Simulation summary

α-cristobalite SiO2(101) with 4.9 NH2 per nm², reaction N-H* + RuO4 → N-RuO3(OH)*, 1.63 nm² cell | r²SCAN+rVV10 (remark: the slab has a lower form; the surface is metastable, as it has a lower form) | dTS(H–O) of the bond formed in the reaction 1.12 angstrom | dTS(Ru–N) of the bond formed in the reaction 2.24 angstrom | N–H separation at the saddle point for the bond that breaks 1.40 angstrom | TS imaginary frequency (lower bound) 917 cm^-1 | zero-point vibrational energy (ZPVE) correction to the transition-state energy vs separated reactants -0.08 eV
gas-phase reaction CrO2Et2 → CrO2HEt + C2H4 | r²SCAN-D4//PBE0-D3(BJ) (remark: not checked against measurements) | reaction enthalpy at 298 K 135.0 kJ mol⁻¹
Sn-doped Si (Fd-3m, 2.3×10²⁰ cm⁻³, 0.463 at.% substitutional Sn), periodic charge-neutral doping, pristine r2SCAN lattice constants, SOC not included | TASK on r²SCAN geometries (remark: not checked against measurements) | host-band free-carrier count per dopant 0.00
AlPdLi2 (F-43m, #216), single-crystalline, specularity parameter p = 0, average over crystal orientations | r²SCAN + spin-orbit coupling + a Boltzmann size-effect model (remark: not checked against measurements; its bulk resistivity comes from a calculation that missed its lab check) | ρ_film (5 nm, 295 K) 15.3 μΩ·cm | ρ_film (10 nm, 295 K) 11.5 μΩ·cm | ρ_film (20 nm, 295 K) 9.47 μΩ·cm | ρ_film (50 nm, 295 K) 8.26 μΩ·cm
bare TiN(100), surface N atom (bonded to 5 Ti, and to Hf of the adsorbate; 0.1 Å above the adsorbate-free surface's top heavy atom) beside intact adsorbed HfCl4, coverage 0.86 per nm² | r²SCAN ΔSCF on r²SCAN+rVV10 geometries (remark: its lab check passed, but had no case like this) | N 1s core-electron binding energy (CEBE) from EF on a scale anchored to one measured line 397.74 eV | N 1s BE shift from the substrate signal 0.52 eV | initial-state contribution to the N 1s core-level shift relative to the substrate peak 0.41 eV | N 1s final-state shift vs. the substrate line 0.11 eV
hexagonal GaN, Li-Ge pair (Li(Ga)–Ge(Ga)), charge -1, Cs symmetry, atom: the defect's Li, with 4 N as neighbours | DFT-r2SCAN | largest wavenumber from the one-atom partial Hessian (rest of the lattice frozen) 489 cm^-1 | single-atom vibrational frequency along the axis of intermediate stiffness with all other atoms frozen 475 cm^-1 | Einstein wavenumber along the softest principal axis (all other atoms fixed) 448 cm^-1
In4NiSr (Cmcm, #63), r2SCAN-optimized geometry with lattice parameters a < c < b | DFT-PBEsol | ⟨vF⟩ 7.59 ×10⁵ m/s
a-InGaZnO4 obtained at a quenching rate of 270 K ps⁻¹, O atom (bonded to 3 In and 1 Ga; 3.85 Å from the defect) at an O vacancy holding two H (charge +2; as one H on metal and a hydroxyl; the missing O was bonded to 1 In, 1 Ga and 2 Zn; nearest metals Ga at 1.8 Å, In at 2.1 Å, Zn at 2.4 Å, Zn at 2.5 Å and In at 3.5 Å) | DFT-r2SCAN (remark: such values missed their lab check; a learned potential made the glass) | ¹⁷O quadrupolar coupling constant C_Q -2.45 MHz | asymmetry parameter of the nuclear quadrupole interaction 0.54
second transition state in the aqueous cleavage of the Si-Br bond of Si(SiH3)3-Br (a cluster model of silicon after a halogen's etch) by HO2⁻ (keeping its O-O bond), 3 further explicit waters, etchant at 1 mol/L, associative path; at this point: Si-Br breaks and H transfer | ωB97M-V/SMD//B3LYP-D4 | Si–Br(leaving group) Wiberg bond index 0.17 | IAO atomic charge at the Si centre 0.41 e | partial charge on the leaving bromine from intrinsic atomic orbital analysis -0.75 e
rutile TiO2 (P42/mnm, #136), H-H pair (H(i)–H(i)), charge +2, C1 symmetry, local vibrational mode: the 3rd highest of 4, a bend or wag of H across its bond to O | PBEsol at r²SCAN's lattice (remark: the perfect host has unstable modes in r2SCAN) | harmonic frequency 1032 cm^-1
Ni2SrGe (P63/mmc, #194) | RPBE + Boltzmann transport (remark: the same calculation in r2SCAN missed its lab check) | electrical resistivity due to phonon scattering at 373 K, current along a 11.0 μΩ·cm | electrical resistivity due to phonon scattering at 373 K, current along c 140 μΩ·cm | direction-averaged phonon-limited resistivity at 373 K 15.9 μΩ·cm
Σ41 (443)[1-10] symmetric tilt grain boundary in bcc Mo | DFT-r2SCAN | r_void,max (void center to nearest nucleus) 2.14 angstrom
gas-phase dissociative ionization e⁻ + TiEt → Ti + C2H5⁺ + 2 e⁻ | PBE0-D3(BJ)//ωB97X-D3(BJ) (remark: not checked against measurements; a ground state's spin is unsure) | thermochemical threshold at 0 K 10.37 eV
gaseous SiCl3(OiPr), name: trichloro(isopropoxy)silane | ωB97M-V without VV10//ωB97X-D3(BJ) | dipole moment μ 2.23 D
gamma-TiH (P42/mmc, #131), DFT-r2SCAN optimised crystal structure | LAK (remark: the lattice has imaginary phonons at 295 K in one or more functionals) | a-axis ρ₀λ figure of merit in the constant-mean-free-path approximation 25.8 ×10⁻¹⁶ Ω m² | (ρ₀λ)_c, constant mean free path 8.52 ×10⁻¹⁶ Ω m² | product of bulk resistivity and electron mean free path ρ0λ (constant λ, conductivity averaged over directions) 15.4 ×10⁻¹⁶ Ω m²
a-HfO2 (6.7 OH/nm²), reaction O-H* + Ru(tmm)(CO)3 → O-Ru(CO)3(tmm·H)* (Ru(tmm)(CO)3 = tricarbonyl(trimethylenemethane)ruthenium) at a full inhibitor layer of bis(dimethylamino)dimethylsilane (bound by SiMe2(NMe2)2 + H* → SiC4H12N* + C2H7N; 1.7 per nm²), less one molecule per cell,, simulation cell cross-section 1.19 nm² | r²SCAN+rVV10 (remark: one patch of a glass that a learned potential made) | transition-state H–C distance (reacting atoms) 1.22 angstrom | transition-state Ru–O distance (reacting atoms) 3.16 angstrom | transition-state O–H distance (reacting atoms) 1.60 angstrom | transition-state Ru–C distance (reacting atoms) 2.47 angstrom
substitutional Ag on the Al site at the Σ5(310)[001] symmetric tilt grain boundary of CsCl-type RuAl, 1.18 at/nm² of solute | DFT-PBEsol (remark: not checked against measurements) | segregation energy from the same sort of site in bulk RuAl (negative if bound) at the most stable site -1.58 eV
dissociation of an isolated GeCl4(NH3) molecule into GeCl3(NH3) and Cl⁻ upon capture of a free electron | PBE0-D3(BJ)//ωB97X-D3(BJ) (remark: not checked against measurements) | thermochemical threshold at 0 K -0.23 eV
interstitial O2 molecule in a-InGaZnO of composition In:Ga:Zn = 5:1:3, at a site beside a void where it rests at charge -1 as a superoxide ion, with O bonded to In at 2.46 Å, and O bonded to Zn at 2.09 Å, Zn at 2.16 Å, Fermi level at the conduction band minimum, against O2 gas | DD-PBE0 (remark: a learned potential made the glass; not checked against measurements, and a related check on crystals missed; without dispersion; one site in one model) | formation energy at charge -1 0.15 eV | formation energy at charge -2 -0.37 eV
ordered Hf0.5Zr0.5O2 (Pc, #7), W dopant on a Hf site, N↑ − N↓ equivalent to 0 μB at q = +2 and 1 μB at q = +1 | HISS (remark: this method missed its lab check) | (+2/+1) CTL above the VBM 3.41 eV | (+2/+1) CTL below the CBM 3.09 eV
amorphous sp²-bonded BN, over 5 cells of 132 atoms | rev-vdW-DF2 on r²SCAN+rVV10 geometries (remark: the glass is a bond-switching model) | computed median Eg(Γ), incl. tail states 1.95 eV
amorphous In-Zn mixed oxide with a molar In-to-Zn ratio of 1:3, O atom (bonded to 2 In and 2 Zn at 1.97 to 2.18 Å) (the lower in coupling of 2 such), sample 3, generated by quenching, no defect introduced | HSE06 on r²SCAN geometries (remark: such values missed their lab check; a learned potential made the glass) | ¹⁷O quadrupolar coupling constant C_Q -1.78 MHz
V_O in amorphous In-Ga-Zn-O (In:Ga:Zn = 1:4:1 at. ratio), realization no. 3 of the 174-atom cell, electron chemical potential at the CBM, atomic reference ½O2 | DFT-HSE06 (remark: a learned potential made the glass; not checked against measurements) | E_form (q = +2, most stable site) 2.96 eV | E_form (q = 0, most stable site) 2.65 eV
AlTiN2 (I41/amd, #141), O at an interstitial site, most stable site, O takes a site of N and pushes that atom out, O next to 2 Al and 3 Ti and 1 N, host N displaced off the lattice sites, O taken from H2O with release of H2 | DFT-r2SCAN (remark: not checked against measurements) | solution energy E_sol excluding zero-point energy 3.02 eV | ZPE-corrected solution energy 2.80 eV